Computed values

With r2SCAN+rVV10, we obtain for a cluster of 6 Zn atoms on the 2×1-reconstructed Si(100) surface with one H adsorbed on each dimer atom (lowest form found, unreacted with the surface) (remark: this method missed its lab check; a larger cell may hold a lower, longer shape; rests on an intact structure that is metastable against reacting with the surface) a binding energy per atom against isolated adatoms (positive if bound) of 0.28 eV, an energy to detach one atom as an isolated adatom of 0.44 eV, an energy per atom relative to the bulk metal of 1.13 eV, a binding energy per atom against free atoms (positive if bound) of 0.56 eV, an energy to split into adsorbed clusters of 4 and 2 atoms of 0.66 eV and an energy to split into adsorbed clusters of 3 and 3 atoms of 0.53 eV.